First-principles data

An O atom (bonded to 2 In, 1 Ga and 1 Zn; 2.99 Å from the defect) at an O vacancy holding two H (charge +2; as one H on metal and a hydroxyl; the missing O was bonded to 3 In and 1 Zn; nearest metals Zn at 1.7 Å, In at 2.2 Å, In at 2.3 Å, In at 2.5 Å and Zn at 3.0 Å) in amorphous InGaZnO4 was studied in LAK on r²SCAN geometries (remark: such values missed their lab check; a learned potential made the glass), where its quadrupole coupling C_Q of ¹⁷O equals 2.88 MHz.